Simulation summary

With r2SCAN + transition-state theory, we obtain for interstitial H in amorphous InGaZnO4 of low density (5.53 g/cm³) (168-atom sample no. 7) (remark: a learned potential made the glass; the activation energy is too high, to judge by measurements) a log10 defect diffusivity (cm²/s), 100 °C, E_F at conduction band minimum, trapping at q = -1 of -15.4, a log10 defect diffusivity (cm²/s), 200 °C, E_F at conduction band minimum, trapping at q = -1 of -12.4, a log10 defect diffusivity (cm²/s), 300 °C, E_F at conduction band minimum, trapping at q = -1 of -10.5 and a log10 defect diffusivity (cm²/s), 400 °C, E_F at conduction band minimum, trapping at q = -1 of -9.1.